Calculated properties

According to optB88-vdW//r2SCAN+rVV10, the reaction [CHO2]* + Hf(NMe2)4 → NMe2* + [CHO2]Hf(NMe2)3* (Hf(NMe2)4 = tetrakis(dimethylamido)hafnium) at a full inhibitor layer of HCOOH (bound by HCOOH → CHO2* + ½ H2; 6.7 per nm²) on pristine Cu(111) (lateral cell area: 1.48 nm²) (remark: not checked against measurements; from a constrained structure, not a true saddle) has a transition-state energy (relative to the separated reactants) of -0.09 eV and an activation barrier (from the adsorbed state) of 1.06 eV.
According to HSE06 ΔSCF on r2SCAN+rVV10 geometries, a C atom (bonded to 3 H and C) of intact adsorbed butanal on dried a-SiO2 with strained, exposed Si atoms and 1.4 free OH groups per nm² (at a coverage of 0.69/nm²) (remark: its lab check passed, but had no case like this; one small patch, and a learned potential made the glass; the surface is metastable, as it has a lower form; at best metastable, as a reacted form is lower) has a core-level C 1s binding energy (from the vacuum level of the adsorbate-free surface, calibrated to one measured line) of 291.17 eV.
According to r2SCAN on HSE06 geometries, C on O's site next to F on O's site in monoclinic HfO2 in P21/c (charge 0, spin 1/2, on the O site with 4 Hf at a mean 2.20 Å and the O site with 3 Hf at a mean 2.08 Å, about C1 symmetry, nucleus: C with 4 Hf at 2.18 to 2.24 Å, part of the defect and with the most spin) (remark: this charge is never the stable one) has a net spin on the atom (in its Voronoi cell) of 0.671 electrons.
At the rev-vdW-DF2//r2SCAN+rVV10 level, the reaction [C5H7O2]* + Ru(PhEt)(Et-chd) → [C5H7O2]Ru(PhEt)* + Et-chd (Ru(PhEt)(Et-chd) = (1-ethyl-1,4-cyclohexadiene)(ethylbenzene)ruthenium) at a full inhibitor layer of acetylacetone (enol) (bound by Hacac → C5H7O2* + ½ H2; 3.4 per nm²) on clean (100)-oriented TiN surface (lateral cell area: 1.78 nm²) (remark: not checked against measurements; from a constrained structure, not a true saddle) shows a transition-state energy (relative to the separated reactants) of 4.80 eV and an activation barrier (from the adsorbed state) of 5.40 eV.
At the LAK + a wind-force scattering model level, the jump of one solute Mg atom into a neighboring Ru vacancy in Ru in P63/mmc (2.64 Å jump with fractional vector 0.33, 0.67, 0.5) (remark: the same calculation in r2SCAN missed its lab check; its sign is often wrong in transition metals) shows an electron-wind coefficient K, the wind's effective charge times the resistivity (negative if pushed along the electron flow) (current along the jump) of 41 μΩ cm.
At the r2SCAN-D4//ωB97X-D3(BJ) level, the gas-phase ion-pair formation e⁻ + Nb(NtBu)F2 → Nb(NtBu)F⁺ + F⁻ + e⁻ (remark: not checked against measurements) shows a thermochemical threshold energy at 0 K of 9.94 eV.
According to detailed balance with unit sticking on RPBE//rev-vdW-DF2, MoF4 on tetragonal MoSi2(112) with Si termination (remark: the same calculation in rev-vdW-DF2 missed its lab check on binding energies; some starts fell apart, so it may be short-lived) has a log10 of the desorption rate constant in s⁻¹ (200 °C) of -0.9, a log10 of the desorption rate constant in s⁻¹ (300 °C) of 2.4 and a log10 of the desorption rate constant in s⁻¹ (400 °C) of 4.8.
At the r2SCAN with a full core hole level, an O atom (neighbours Ga at 1.89 Å (which has 4 O), Ga at 1.91 Å (4 O), Zn at 2.08 Å (4 O), Zn at 2.14 Å (4 O); 2.8 Å from the defect) at an O vacancy (charge 0; the missing O was bonded to 2 Ga and 1 Zn; nearest metals Ga at 1.3 Å, Zn at 1.9 Å, Ga at 2.5 Å, Ga at 3.1 Å and Zn at 3.4 Å) in amorphous InGaZnO4 (remark: such values missed their lab check; a learned potential made the glass) shows a shift of the onset of the O K-edge absorption (relative to the same atom without the defect) of 0.03 eV and a shift of the centroid of the O K-edge absorption (relative to the same atom without the defect) of -0.19 eV.